| compound | space group | system | method | remark | E_vac − EF [eV] |
|---|---|---|---|---|---|
| La6ZnIn | I4/mmm | (100) surface, 10.6 Å film | hybrid DFT (HSE06) | - | 2.9 |
| Cu5In | P-62m, #189 | (10-10) surface, 15.9 Å film | SG4 | - | 4.3 |
| PdNi5 | P-6m2, #187 | (11-20) surface, 6.3 Å film | vdW-DF-C09 | - | 4.6 |
| Si4C3Sn | R3m, #160 | (11-20) surface, 8.3 Å film | SOGGA | - | 4.7 |
| MgZrAl | P-62m, #189 | (10-10) surface, 13.6 Å film | r2SCAN+rVV10 | - | 3.9 |
| Sc2Cu2Zn | P4/mbm, #127 | (100) surface, 3.5 Å film | DFT (r2SCAN) | - | 3.4 |
| MgGdAg | P-62m | (10-10) surface, 6.6 Å film | hybrid DFT (HSE06) | not the ground state; doubtful: the cell's symmetry or starting geometry may have kept it from a lower structure | 3.2 |
| MgYNi2Ga2 | P-3m1, #164 | (10-10) surface, 14.4 Å film | DFT (r2SCAN) | - | 4.4 |
| Ba3SrCa2 | P4/mmm, #123 | (110) surface, 13.2 Å film | vdW-DF3-opt2 | - | 2.6 |
| TaNb2 | I4/mmm, #139 | (001) surface, 14.8 Å film | HISS+SOC | - | 3.6 |
| Sr5AgO6 | C2/m, #12 | (010) surface, 15.8 Å film | DFT (r2SCAN) | - | 1.9 |
| DyS | Fm-3m | (110) surface, 3.9 Å film | DFT (PBEsol) | not the ground state | 2.6 |
| CaPt2AlSi | P4/nmm, #129 | (100) surface, 4.1 Å film | hybrid DFT (HSE06) | doubtful | 3.5 |
| Sc3Ru2Al | P4/mmm | (101) surface, 9.2 Å film | DFT (PBEsol) | - | 3.7 |
| Pd2ZnIn2 | - | (100)-oriented slab, about 10 Å thick (on the ordered crystal's own axes) | DFT (PBEsol) | - | 4.5 |
| MnOF2 | P21/c, #14 | (010) surface, 12.3 Å film | DFT (PBEsol) | - | 5.9 |